compound & symmetry & system & functional & d$_{min}$(Be–Se), q = 0 [Å] & off-centre displacement of the Be atom at charge 0 [Å] \\
\hline
ordered Mg$_{0.125}$Zn$_{0.875}$Se & No. 216 & Mg-site Be, an ordered alloy & hybrid DFT (HSE06) & 2.27 & 0.01 \\